Calculated properties

When the (110) surface of NaCdAs (F-43m) (9.2 Å film) is calculated with SCAN+rVV10, the calculated bandgap is 0.46 eV.